DFT results

formula  case  functional  remark  result
reaction Ru(EtCp)2* → Ru(cyclo[C(CH2CH3)CCHCHCH])(EtCp)* + H* on Ru(10-15) precovered with 5.9 CO per nm²  lateral cell area: 1.69 nm²  rev-vdW-DF2  this method missed its lab check on clean surfaces' barriers; the barrier may be too low, as DFT didn't follow the whole path; any barrier to entering the layer is left out  transition-state energy referenced to the vapor-phase reactant -2.75 eV
MoO$_{2}$Br$_{2}$(ads) → MoOBr$_{2}$(ads) + O(ads) on Mo(321) at an Al precoverage of 5.4 nm⁻²  lateral cell area: 1.11 nm²  optB88-vdW//rev-vdW-DF2  the same calculation in rev-vdW-DF2 missed its lab check on clean surfaces' barriers  transition-state energy referenced to the vapor-phase reactant -5.19 eV; E$_{TS}$(covered) − E$_{TS}$(clean), both relative to the gas phase 0.97 eV